Calculated properties

With PBEsol + Landauer transport, we obtain for Cu on the Al site at the Σ3 (111)[11̄0] symmetric tilt grain boundary of CsCl-type RuAl (areal solute density 1.62 atoms/nm²) (remark: the same calculation in r2SCAN missed its lab check on pure metals' clean boundaries; may not be converged) a RA_doped − RA_clean of -0.14 fΩ m², a specific resistance of 1.36 fΩ m², an average electron reflection coefficient of 65.3 % and a ballistic Landauer conductance per unit area of 0.4807 ×10¹⁵ S/m².